BaZn2S3 (space group Cc) by r2SCAN -> formation energy -1.4 eV per atom
GeSe (space group Pmn21) by HSE06 -> computed band gap 0.8 eV; vs experiment: GeSe (orthorhombic, Pnma): band gap 1.1 eV (indirect)
Fe4NiPd3 (space group I4/mmm) by r2SCAN -> formation energy -0.1 eV per atom
Ni2Pd6H(1 1 1) surface (space group Fm-3m) by r2SCAN -> surface energy 1.4 J/m²
LaHfSbO6 (space group P312) by r2SCAN+rVV10 -> volume 14 Å³ per atom
Zr11VO24 (space group P1) by r2SCAN+U -> bulk modulus 204 GPa
BeSnBi2 (space group P3m1) by r2SCAN+rVV10 -> volume 29 Å³ per atom
Cr6Co3NiSi2C2 (space group Ima2) by r2SCAN -> largest atomic moment 1.82 μB, magnetisation 0.00 T, size of the spin polarisation at Fermi level 0.00 %, lead of parallel spins over the best other order -44 meV per magnetic atom
La3MoAs5 (space group P4bm) by r2SCAN+rVV10 -> density 6.54 g/cm³, energy above competing phases 97 meV/atom, cohesive energy 5.00 eV/atom, states at Fermi level 0.27 per eV per atom
Bi2Cu2Se5 (space group R-3m) by r2SCAN+rVV10 -> volume 25 Å³ per atom
CaYNiFeO6 (space group Pc) by r2SCAN+U -> volume 11 Å³ per atom
L21 Cu2MnAl(2 1 1) surface by r2SCAN -> work function 4.3 eV
NbCo3P2 (space group P2_1/m) by r2SCAN+rVV10 -> volume 12 Å³ per atom
AlIrO3 (space group P6_3/mmc) by r2SCAN -> formation energy -2.0 eV per atom
ZnGaSi2P4 (space group C2) by r2SCAN+rVV10 -> volume 19 Å³ per atom
SbSI (space group Pnma), (201) surface by r2SCAN -> surface energy 0.1 J/m²
Ti2CoNi (space group Pm-3m) by r2SCAN -> density 6.62 g/cm³, energy above competing phases 45 meV/atom, cohesive energy 5.05 eV/atom, states at Fermi level 1.00 per eV per atom
MgMnTa2Se6 (space group R-3m) by r2SCAN+rVV10 -> volume 21 Å³ per atom
tetragonal scheelite BiVO4 (space group I4_1/a) by r2SCAN -> bulk modulus 138 GPa; vs experiment: BiVO4 (C2/c): bulk modulus 150 GPa
Zn4InP5 (space group P2_1/m) by r2SCAN+rVV10 -> formation energy -0.2 eV per atom
BaBiSbSe2 (space group P4/nmm) by r2SCAN -> volume 32 Å³ per atom
VW4Si3 (space group I4/mcm), (211) surface by r2SCAN -> work function 4.6 eV
Li10Rh2H7 (space group P4/mmm) by r2SCAN -> density 2.50 g/cm³, cohesive energy 2.58 eV/atom, states at Fermi level 0.19 per eV per atom
MnFe3Al8 (space group C222) by r2SCAN -> largest atomic moment 2.74 μB, magnetisation 0.07 T, size of the spin polarisation at Fermi level 88 %